DFT results

MFM capacitor at V = 0 (film: Pca21 Hf0.5Zr0.5O2 (001), both electrodes: TiN (111) with Ti termination), 8 cation planes thick, ordered alloy, rock-salt TiN strained to fit the film, abrupt single-domain model, polarization counted from cubic fluorite, with Ti in place of all the outermost cations at its top interface, at the bottom electrode
functional: r2SCAN+rVV10
remark: this method missed its lab check; sensitive to spin; includes any change in the interface's bonding
effective screening length λ_eff: 0.045 Å